We ran r2SCANh on NaAu3Ga2Al2S8 (Pbam) and found that its net magnetization is 0.00 Bohr magnetons per atom. When ScSbSe3 (Pnma) is calculated with hybrid DFT (HSE06), the net magnetization is 0.00 Bohr magnetons per atom.